Computed values

r2SCAN+rVV10 predicts that ZnSnGe₂Cl₈ (P1̄) has a mean electron effective mass of 0.89 m_e.
DFT (r2SCAN) predicts that Li₄BiGaO₆ (C2) has a mean electron effective mass of 0.64 m_e.
DFT (r2SCAN) predicts that Ba₄AlNbO₈ (Cmmm) has a mean electron effective mass of 1.30 m_e.
r2SCAN+rVV10 predicts that NaPSe₄ (Ama2) has a mean electron effective mass of 0.15 m_e.
r2SCAN+rVV10 gives C₁₆H₈S₄Se₄ (P1̄) a mean electron effective mass of 2.40 m_e.
r2SCAN+rVV10 predicts that C10H8BCl2N2 (P-1) has a mean electron effective mass of 3.30 m_e.
r2SCAN+rVV10 predicts that GeSb₂Se₄ (R3̄m) has a mean electron effective mass of 0.19 m_e.
r2SCAN+U predicts that CrSn₂V₃(PO₄)₆ (P1) has a mean electron effective mass of 46.00 m_e.